trigonal Na2ThP2 in P-3m1, No. 164 by PBEsol => static dielectric constant 22
Ta2WTi in Fm-3m by r²SCAN => density 14.44 g/cm³, mean distance to the nearest neighbour 2.809 Å, lattice constant a 6.488 Å, mean distance from the Ti site to its 8 nearest neighbours 2.809 Å
tetragonal ScRh2Si2 in I4/mmm, No. 139 by SevenNet-0 (machine-learned potential) => lowest optical phonon at the zone centre (negative if imaginary) 109.0 cm⁻¹
Ta2SbAsO10 in P-4 by r2SCAN+D3(BJ)-ATM => calculated band gap 3.2 eV
rhombohedral AgAuSrSnCl6 in R3, No. 146 by MACE-MPA-0 (machine-learned potential) => formation energy -1.2 eV per atom
rhombohedral HgSnS2 in R-3m, No. 166 by r²SCAN => formation energy -0.3 eV per atom
tetragonal SiTe2 in I-42d, No. 122 by PBEsol (remark: without LO-TO splitting) => highest zone-center phonon 374 cm⁻¹
rhombohedral PbSn in R-3m, No. 166 by TPSS => volume 40 Å³ per atom